Simulation summary

* gaseous SiH2Et, name: ethyldihydridosilicon: r2SCAN-D4//ωB97X-D3(BJ) (remark: not checked against measurements) vertical ionization energy 8.17 eV, adiabatic IP 7.17 eV, E(neutral) − E(anion) with both at the neutral equilibrium geometry 0.54 eV, VDE of the anion 1.52 eV
* gaseous Ru(MeCp)(NH2), name: amido(methylcyclopentadienyl)ruthenium: B2GP-PLYP-D3(BJ)//ωB97X-D3(BJ) (remark: not checked against measurements) vertical ionization energy 7.01 eV, adiabatic IP 6.84 eV, adiabatic electron affinity (EA_a) 0.28 eV, VDE of the anion 0.45 eV
* gaseous HCN, name: hydrogen cyanide: PBE0-D3(BJ)//ωB97X-D3(BJ) vertical ionization energy 13.65 eV, adiabatic IP 13.39 eV
* gaseous Cu(NMe2)2, name: bis(dimethylamido)copper: ωB97M-V//ωB97X-D3(BJ) (remark: not checked against measurements; the double hybrid and the other functionals disagree; spin-contaminated) vertical ionization energy 6.53 eV
* gaseous Ge(OEt), name: ethoxogermanium: CCSD(T)//ωB97X-D3(BJ) (remark: not checked against measurements) vertical ionization energy 6.81 eV, adiabatic IP 6.37 eV, E(neutral) − E(anion) with both at the neutral equilibrium geometry 0.52 eV, adiabatic electron affinity (EA_a) 0.68 eV, VDE of the anion 0.82 eV
* gaseous CrCl, name: chromium monochloride: B2GP-PLYP-D3(BJ)//ωB97X-D3(BJ) (remark: not checked against measurements) vertical ionization energy 8.32 eV, adiabatic IP 8.25 eV, E(neutral) − E(anion) with both at the neutral equilibrium geometry 0.95 eV
* gaseous Zr(OH)2, name: dihydroxozirconium: B2GP-PLYP-D3(BJ)//ωB97X-D3(BJ) (remark: not checked against measurements; a ground state's spin is unsure; not a one-electron transition, so may not be a spectrum's first strong band) vertical ionization energy 6.42 eV
* gaseous W(CO)3(NH3), name: amminetricarbonyltungsten: r2SCAN-D4//ωB97X-D3(BJ) (remark: not checked against measurements) vertical ionization energy 7.37 eV, adiabatic IP 7.35 eV, E(neutral) − E(anion) with both at the neutral equilibrium geometry 0.94 eV, adiabatic electron affinity (EA_a) 1.11 eV, VDE of the anion 1.23 eV
* gaseous WF, name: tungsten monofluoride: CCSD(T)//ωB97X-D3(BJ) (remark: not checked against measurements; includes a large, rough spin-orbit shift) vertical ionization energy 8.19 eV, adiabatic IP 8.00 eV
* gaseous SnMeI2, name: diiodo(methyl)tin: PBE0-D3(BJ)//ωB97X-D3(BJ) (remark: not checked against measurements) vertical ionization energy 7.91 eV, adiabatic IP 7.26 eV, adiabatic electron affinity (EA_a) 3.12 eV
* gaseous ZnCl, name: zinc monochloride: r2SCAN-D4//ωB97X-D3(BJ) (remark: not checked against measurements) vertical ionization energy 9.25 eV, adiabatic IP 9.13 eV, E(neutral) − E(anion) with both at the neutral equilibrium geometry 1.85 eV, adiabatic electron affinity (EA_a) 2.05 eV, VDE of the anion 2.48 eV
* gaseous GeMe3(NHtBu), name: (tert-butylamino)trimethylgermane: PBE0-D3(BJ)//ωB97X-D3(BJ) (remark: not checked against measurements) vertical ionization energy 7.84 eV, adiabatic IP 7.34 eV